{"formula": "uncovered (111) face of rhodium", "case": "O atom (in CO; bonded to C) of reacted Co(CO)3(NO) (split into C2CoNO3 (on Rh) and CO (on Rh)), coverage = 1.01/nm2", "xc": "r²SCAN+rVV10", "remark": "other products may be lower", "bond length O-C [Å]": 1.18, "height above the adsorbate-free surface's top heavy atom [Å]": 2.6}
{"formula": "bare CoSi2(111), ending in a Si-Co-Si trilayer", "case": "O atom (bonded to C and Si) of intact adsorbed Si(OEt)4, coverage 0.91 per nm²", "xc": "r²SCAN+rVV10", "bond length O-C [Å]": 1.42, "bond length O-Si [Å]": 1.67, "height above the adsorbate-free surface's top heavy atom [Å]": 3.4}
{"formula": "am-InGaZnO4 with a surface OH concentration of 6.9 per nm²", "case": "O atom (in CO2; bonded to C, and to In of the surface) of reacted CO2 (turned into CHO3 (with OH from the slab, on In and Zn)), coverage = 0.86/nm2", "xc": "r²SCAN+rVV10", "remark": "one small patch, and a learned potential made the glass; the surface is metastable, as it has a lower form; other products may be lower", "bond length O-C [Å]": 1.27, "bond length O-In (to the surface) [Å]": 2.14, "height above the adsorbate-free surface's top heavy atom [Å]": 0.3}
{"formula": "pristine RuAl (110) facet", "case": "O atom (in C2CoNO3; bonded to C, and to Ru of the surface) of reacted Co(CO)3(NO) (split into C2CoNO3 (on Al and Ru) and CO (on Ru)), coverage = 1.00/nm2", "xc": "r²SCAN+rVV10", "remark": "other products may be lower", "bond length O-C [Å]": 1.22, "bond length O-Ru (to the surface) [Å]": 2.30, "height above the adsorbate-free surface's top heavy atom [Å]": 2.2}